With r²SCAN+rVV10, we obtain for cubic CdTe(110) with an α-ThSiO₄(100) overlayer an interfacial work of separation of 0.804 J m⁻², a shortest nearest-neighbour distance across the interface of 2.26 angstrom and an interface dipole of -0.432 eV.
Calculations on P-3m1 MgI2(0001) on Cmc21 Ag5SbS4(110) with r²SCAN+rVV10 yield an interfacial work of separation of 0.182 J m⁻², a shortest nearest-neighbour distance across the interface of 3.36 angstrom and an interface dipole of -0.280 eV.